[transition-state theory on rev-vdW-DF2//r2SCAN+rVV10] amorphous SiO2 with 4.1 OH per nm², carrying the product of O-H* + Mo(C6H6)2 → O-Mo(C6H6)(C6H6·H)*, reaction Mo(C6H6)(C6H6·H)* + H2 → Mo(C6H6·H)(H2)* + C6H6 (with further changes of bonds, with the co-reactant's H-H bond parted), cell footprint 1.45 nm², gas pressure set to 10 Pa (remark: not checked against measurements; a lower path may exist; from a constrained structure, not a true saddle; one patch of a glass that a learned potential made; other bonds change too; the precursor's own reaction is doubtful; the slab has a lower form; with estimated vibrations): log10(r_net / s⁻¹) per site at 150 °C, competing reactions neglected = -10.8, log10(r_net / s⁻¹) per site at 250 °C, competing reactions neglected = -8.0, log10(r_net / s⁻¹) per site at 350 °C, competing reactions neglected = -6.2, log10(r_net / s⁻¹) per site at 450 °C, competing reactions neglected = -4.8
[transition-state theory on r2SCAN+rVV10] amorphous Al2O3 with 7.2×10¹⁴ OH/cm², reaction [C5H7O2]* + MoOCl4 → Cl* + [C5H7O2]MoOCl3* at a full inhibitor layer of acetylacetone (enol) (bound by Hacac + OH* → C5H7O2* + H2O; 3.6 per nm²), cell footprint 1.11 nm², gas pressure set to 10 Pa (remark: not checked against measurements; a higher saddle may lie on the way; a product has no bond to the surface, and might desorb; an unconfirmed saddle; one patch of a glass that a learned potential made; the adsorbed precursor is ionized, so this holds only at about one per cell; the slab has a lower form; with estimated vibrations): log10(r_net / s⁻¹) per site at 250 °C, competing reactions neglected = -22.2, log10(r_net / s⁻¹) per site at 400 °C, competing reactions neglected = -17.4, log10(r_net / s⁻¹) per site at 550 °C, competing reactions neglected = -14.3
[transition-state theory on r2SCAN+rVV10] β-Si3N4(0001) with 6.0 OH/nm² and 6.0 NH/nm², reaction O-H* + Hf(OtBu)4 → O-Hf(OtBu)3* + tBuOH (Hf(OtBu)4 = tetrakis(tert-butoxo)hafnium), cell footprint 1.50 nm², gas pressure set to 10 Pa (remark: this method missed its lab check on sticking probabilities; the slab has a lower form): log10(r_net / s⁻¹) per site at 150 °C, competing reactions neglected = 2.0, log10(r_net / s⁻¹) per site at 250 °C, competing reactions neglected = 0.3, log10(r_net / s⁻¹) per site at 350 °C, competing reactions neglected = -0.8, log10(r_net / s⁻¹) per site at 450 °C, competing reactions neglected = -1.6
[transition-state theory on rev-vdW-DF2//r2SCAN+rVV10] bare Ru(0001), reaction [C2F3O2]* + Hf(NMe2)4 → NMe2* + [C2F3O2]Hf(NMe2)3* (Hf(NMe2)4 = tetrakis(dimethylamido)hafnium) at a full inhibitor layer of CF3COOH (bound by CF3COOH → C2O2F3* + ½ H2; 6.3 per nm²), 1.57 nm² cell, gas at 10 Pa (remark: not checked against measurements; from a constrained structure, not a true saddle; its electronic state is in doubt; the adsorbed precursor is ionized, so this holds only at about one per cell; the final products' energy is unknown; with estimated vibrations): log10(r_net / s⁻¹) per site at 150 °C, competing reactions neglected = -74.4, log10(r_net / s⁻¹) per site at 250 °C, competing reactions neglected = -61.5, log10(r_net / s⁻¹) per site at 350 °C, competing reactions neglected = -52.7